Compound & Symmetry & Functional & Remark & Enthalpy of mixing ΔH_mix from the I4/mmm end members NbPd₈ and NbAu₈ [meV atom⁻¹] \\
\hline
Au₅Pd₃Nb & Imm2 & MS1 & doubtful: it includes the strain energy of another functional's geometry & -72.48 \\